First-principles data

DFT-PBEsol gives the TlPbCsBr6 (11-20) surface (P312) (3.8 Å film) a calculated electronic band gap of 1.9 eV.
DFT-r2SCAN gives Al6WNb (C2/m) a calculated electronic band gap of 0.0 eV.
DFT-PBEsol predicts that L21 Fe2MnSi has a calculated electronic band gap of 0.0 eV.
r2SCAN+D3(BJ) predicts that ordered Al0.5In0.5Br3 (C2) has a calculated electronic band gap of 3.3 eV.
HISS gives Pb3O4 (Pbam) a calculated electronic band gap of 2.4 eV. In the lab, Pb3O4 (P42/mbc) shows a band gap of 2.1 eV (diffuse reflectance spectroscopy).
HISS predicts that Al3Cu7Ag2 (Imm2) has a calculated electronic band gap of 0.0 eV.
DFT-PBEsol gives the AuMn2C (11-20) surface (R-3m) (8.6 Å film) a calculated electronic band gap of 0.0 eV.
DFT-HSE06 predicts that the Cu8Se (100) surface (I4/mmm) (11.7 Å film) has a calculated electronic band gap of 0.0 eV.
DFT-HSE06 gives Ni3Pd2PtMnFe (Pm) (remark: doubtful: the cell isn't fully relaxed) a calculated electronic band gap of 0.0 eV.
DFT-r2SCAN predicts that the Au2ThSi2 (100) surface (I4/mmm) (4.3 Å film) has a calculated electronic band gap of 0.0 eV.
DFT-r2SCAN predicts that Nb4W3 (C2/m) has a calculated electronic band gap of 0.0 eV.
DFT-PBEsol gives MoWSi2C4 (P3m1) a calculated electronic band gap of 0.0 eV.
DFT-HSE06 predicts that Cs2CaI2Cl2 (I4/mmm) has a calculated electronic band gap of 5.0 eV.
DFT-PBEsol gives M-TaGdO4 a calculated electronic band gap of 3.4 eV.
DFT-r2SCAN predicts that Ag2BaSb2 (P4/nmm) has a calculated electronic band gap of 0.0 eV.
DFT-HSE06 gives the (100) surface of WRhPtNi (I-4m2) (3.8 Å film) a calculated electronic band gap of 0.0 eV.